DFT results

[r²SCAN molecular dynamics] (10-10) surface of β-Si3N4 bearing 4.5 NH2 and 4.5 NH per nm², recoil ejection of N from the surface, single recoil event of 17.59 eV, N knocked outward at 0° to the surface normal, starting 2.70 Å below the highest atom, 3 N-Si bonds to the substrate, 1.32 nm² supercell at 0 K: upward displacement of the N atom at 3.53 fs = 0.54 angstrom, upward displacement of the N atom at 7.42 fs = 1.07 angstrom, upward displacement of the N atom at 11.32 fs = 1.50 angstrom, upward displacement of the N atom at 17.73 fs = 2.01 angstrom, upward displacement of the N atom at 26.86 fs = 2.53 angstrom, upward displacement of the N atom at 37.25 fs = 3.04 angstrom
[r²SCAN molecular dynamics] GaN(0001) with θ(F) = 3/4 ML, 1 ML being one per top Ga, recoil ejection of N from the surface, single recoil event of 11.44 eV, N knocked outward at 0° to the surface normal, starting 2.34 Å below the highest atom, 4 N-Ga bonds to the substrate, 1.05 nm² supercell at 0 K: upward displacement of the N atom at 4.37 fs = 0.54 angstrom, upward displacement of the N atom at 9.12 fs = 1.07 angstrom, upward displacement of the N atom at 13.68 fs = 1.51 angstrom, upward displacement of the N atom at 20.43 fs = 2.04 angstrom, upward displacement of the N atom at 29.15 fs = 2.56 angstrom, upward displacement of the N atom at 40.68 fs = 3.04 angstrom